First-principles data

crystal; space group; method; result
TaNb2; Cmmm; r2SCAN meta-GGA; "imaginary part of the interband dielectric function at 3 eV 19; imaginary part of the interband dielectric function at 5 eV 23"
BaTiSe2S; P4/mmm; r2SCAN+rVV10; "imaginary part of the interband dielectric function at 0.5 eV 3.5; imaginary part of the interband dielectric function at 0.75 eV 8.0; imaginary part of the interband dielectric function at 1 eV 11; imaginary part of the interband dielectric function at 1.25 eV 10; imaginary part of the interband dielectric function at 1.5 eV 12; imaginary part of the interband dielectric function at 2 eV 22"
ZrIrGe2; Immm; r2SCAN meta-GGA; "imaginary part of the interband dielectric function at 0.5 eV 34; imaginary part of the interband dielectric function at 0.75 eV 29; imaginary part of the interband dielectric function at 1 eV 18; imaginary part of the interband dielectric function at 1.25 eV 19; imaginary part of the interband dielectric function at 1.5 eV 20; imaginary part of the interband dielectric function at 2 eV 20"
Mg6PtAg; R-3m; r2SCAN meta-GGA; "imaginary part of the interband dielectric function at 0.5 eV 56; imaginary part of the interband dielectric function at 0.75 eV 24; imaginary part of the interband dielectric function at 1 eV 9.8; imaginary part of the interband dielectric function at 1.25 eV 9.5; imaginary part of the interband dielectric function at 1.5 eV 14; imaginary part of the interband dielectric function at 2 eV 26"
BaAg2GeTe4; I222; r2SCAN+rVV10; "imaginary part of the interband dielectric function at 3 eV 7.1; imaginary part of the interband dielectric function at 5 eV 10"
CaAgGa; Pnma; r2SCAN meta-GGA; "imaginary part of the interband dielectric function at 0.5 eV 63; imaginary part of the interband dielectric function at 0.75 eV 40; imaginary part of the interband dielectric function at 1 eV 34; imaginary part of the interband dielectric function at 1.25 eV 20; imaginary part of the interband dielectric function at 1.5 eV 18; imaginary part of the interband dielectric function at 2 eV 19"
LaGaAl; C2/m; r2SCAN meta-GGA; "imaginary part of the interband dielectric function at 0.5 eV 61; imaginary part of the interband dielectric function at 0.75 eV 45; imaginary part of the interband dielectric function at 1 eV 35; imaginary part of the interband dielectric function at 1.25 eV 32; imaginary part of the interband dielectric function at 1.5 eV 28; imaginary part of the interband dielectric function at 2 eV 24"
Sr3Ga2GeSi; Imm2; r2SCAN meta-GGA; "imaginary part of the interband dielectric function at 3 eV 12; imaginary part of the interband dielectric function at 5 eV 7.1"
LaCo2B2C; I4/mmm; r2SCAN meta-GGA; "imaginary part of the interband dielectric function at 0.5 eV 16; imaginary part of the interband dielectric function at 0.75 eV 29; imaginary part of the interband dielectric function at 1 eV 31; imaginary part of the interband dielectric function at 1.25 eV 31; imaginary part of the interband dielectric function at 1.5 eV 31; imaginary part of the interband dielectric function at 2 eV 24"
MgNiPtIn; F-43m; r2SCAN meta-GGA; "imaginary part of the interband dielectric function at 0.5 eV 22; imaginary part of the interband dielectric function at 0.75 eV 7.8; imaginary part of the interband dielectric function at 1 eV 9.1; imaginary part of the interband dielectric function at 1.25 eV 10; imaginary part of the interband dielectric function at 1.5 eV 10; imaginary part of the interband dielectric function at 2 eV 14"
BaMgGa3; Cmcm; r2SCAN meta-GGA; "imaginary part of the interband dielectric function at 3 eV 13; imaginary part of the interband dielectric function at 5 eV 5.4"
La4P3Te; P63/mmc; r2SCAN+rVV10; "imaginary part of the interband dielectric function at 3 eV 7.4; imaginary part of the interband dielectric function at 5 eV 7.3"
InGa3Sn2; Cmcm; r2SCAN meta-GGA; "imaginary part of the interband dielectric function at 0.5 eV 116; imaginary part of the interband dielectric function at 0.75 eV 79; imaginary part of the interband dielectric function at 1 eV 65; imaginary part of the interband dielectric function at 1.25 eV 38; imaginary part of the interband dielectric function at 1.5 eV 26; imaginary part of the interband dielectric function at 2 eV 21"
Sc2AuAl; Amm2; r2SCAN meta-GGA; "imaginary part of the interband dielectric function at 0.5 eV 40; imaginary part of the interband dielectric function at 0.75 eV 44; imaginary part of the interband dielectric function at 1 eV 43; imaginary part of the interband dielectric function at 1.25 eV 35; imaginary part of the interband dielectric function at 1.5 eV 21; imaginary part of the interband dielectric function at 2 eV 13"
Mg3Pd2AuIn3; P-62m; r2SCAN meta-GGA; "imaginary part of the interband dielectric function at 3 eV 11; imaginary part of the interband dielectric function at 5 eV 4.9"
Mg8AgZn2; C2/m; r2SCAN meta-GGA; "imaginary part of the interband dielectric function at 0.5 eV 103; imaginary part of the interband dielectric function at 0.75 eV 59; imaginary part of the interband dielectric function at 1 eV 55; imaginary part of the interband dielectric function at 1.25 eV 58; imaginary part of the interband dielectric function at 1.5 eV 46; imaginary part of the interband dielectric function at 2 eV 19"